Calculated properties

## Co2Sn3Y3 (space group C2/m), biaxial ε_∥ = -0.75%, (001) plane
r2SCAN results
density of states within about 0.2 eV of the Fermi energy: 0.597 states/eV per atom
E_strain: 1.443 meV/atom
average in-plane stress (tensile positive): -1.315 GPa

## CdPbSeTe (space group P4/nmm), at 4 GPa
PBEsol results
average volume per atom: 26.5 Å³/atom

## FeMnNi3 (space group Imm2)
PET-OMat-S (machine-learned potential) results
formation energy per atom: -0.04 eV per atom

## CrNaS2 (space group P-3m1), fixed NaCrSe2 cell
MGGAC results
magnetic moment: 0.75 μB per atom

## AgAu2Sb (space group Pmmm)
HSE06 results
density of states within about 0.2 eV of the Fermi energy: 0.261 states/eV per atom

## Hf3Ti3CoSeS (space group P-6)
HISS+SOC results
density of states within about 0.2 eV of the Fermi energy: 0.355 states/eV per atom

## Cs2IrO6Rb (space group Fm-3m)
HSEsol results
calculated bandgap: 1.38 eV

## Ga2GeIr4Mg4Si (space group I4mm)
r2SCAN+SOC results
density of states within about 0.4 eV of the Fermi energy: 0.258 states/eV per atom